Calculated properties

The (110) surface of Ti4CO in I41md (7.4 Å film) was studied in r²SCAN, where its electron work function equals 3.33 eV.

A free-standing 2D crystal of monoclinic HfTa<sub>2</sub>Se<sub>6</sub> in No. 12 (1 ML) was studied in r²SCAN, where its electron work function equals 4.95 eV.

Within r²SCAN, the (010) surface of In2PSb in P21/m (11.0 Å film) is found to have an electron work function of 4.27 eV.

Within TASK, a trigonal La<sub>2</sub>PdAl<sub>6</sub>(10-10) slab in No. 164 (15.7 Å slab) is found to have an electron work function of 2.62 eV.

Within r2SCAN+D3(BJ), the (110) surface of PdCuZnAl in P4mm (10.7 Å film) is found to have an electron work function of 4.75 eV.

a hexagonal Ta<sub>4</sub>GaAlC<sub>2</sub>(11-20) slab in No. 187 (6.2 Å slab) was studied in r²SCAN, where its electron work function equals 3.78 eV.

Within v2-sregTM, a rhombohedral Ag<sub>3</sub>Al<sub>4</sub>(0001) slab in No. 166 (15.2 Å slab) is found to have an electron work function of 4.70 eV.

Within r2SCAN+SOC, a tetragonal NbZnGa(100) slab in No. 129 (7.3 Å slab) is found to have an electron work function of 4.50 eV.

a tetragonal Pt<sub>4</sub>NiAu(101) slab in No. 123 (10.7 Å slab) was studied in PBEsol, where its electron work function equals 5.26 eV.

The (100) surface of SrInP in P4/nmm (10.7 Å film) was studied in PBEsol, where its electron work function equals 3.61 eV.

a hexagonal TaRh<sub>3</sub>(10-10) slab in No. 194 (9.5 Å slab) was studied in PBEsol, where its electron work function equals 4.53 eV.

Within HSE06, a tetragonal NbVRu<sub>2</sub>(110) slab in No. 123 (8.2 Å slab) is found to have an electron work function of 4.66 eV.

a tetragonal GdScGe(001) slab in No. 139 (15.5 Å slab) was studied in r²SCAN, where its electron work function equals 2.74 eV.

a monoclinic Sr<sub>2</sub>Ag<sub>2</sub>In(100) slab in No. 15 (10.3 Å slab) was studied in HSE06, where its electron work function equals 2.50 eV.

a trigonal MgZn<sub>2</sub>N<sub>2</sub>(11-20) slab in No. 164 (5.0 Å slab) was studied in LDA, where its electron work function equals 5.18 eV.

Within HSE06, a hexagonal MgV<sub>4</sub>GaC<sub>2</sub>(11-20) slab in No. 187 (4.4 Å slab) is found to have an electron work function of 3.80 eV.

a trigonal HfTa<sub>2</sub>NbN<sub>4</sub>(11-20) slab in No. 156 (4.5 Å slab) was studied in LDA, where its electron work function equals 3.85 eV.

Within r²SCAN, a (100) thin film of SrMg<sub>2</sub>Ag<sub>4</sub> (around 11 Å in thickness, indices relative to the ordered structure's axes, outermost Ag exchanged for Zn) is found to have an electron work function of 4.00 eV.

Within HSE06, a rhombohedral Sc<sub>4</sub>Pt<sub>2</sub>AgZn(11-20) slab in No. 166 (7.0 Å slab) is found to have an electron work function of 3.72 eV.

Within WC, a tetragonal Ti<sub>3</sub>TaIn<sub>2</sub>(110) slab in No. 123 (4.6 Å slab) is found to have an electron work function of 4.21 eV.

an orthorhombic YIrGa(001) slab in No. 62 (15.4 Å slab) was studied in PBEsol, where its electron work function equals 3.01 eV.

a tetragonal WFeIr<sub>2</sub>(100) slab in No. 139 (3.8 Å slab) was studied in r²SCAN, where its electron work function equals 5.00 eV.

Within PBEsol, a monoclinic Ni<sub>2</sub>GaS<sub>3</sub>(010) slab in No. 9 (16.2 Å slab) is found to have an electron work function of 5.43 eV.

Within r²SCAN, the (001) surface of Hf3Nb2C3N2 in I4/mmm (11.3 Å film) is found to have an electron work function of 3.51 eV.